Crystal	Symmetry	System	Theory	Remark	Pair binding energy (Ti_Hf[0] + V_Hf[2−] → (Ti_Hf-V_Hf)[2−], positive = bound) [eV]
monoclinic HfO2	P21/c	Ti on Hf's site next to a vacancy of Hf	PBE0	the host may rearrange around Ti_Hf–v_Hf(-2); Ti_Hf–v_Hf can rearrange into a lower defect; the host may rearrange around v_Hf(-2)	0.63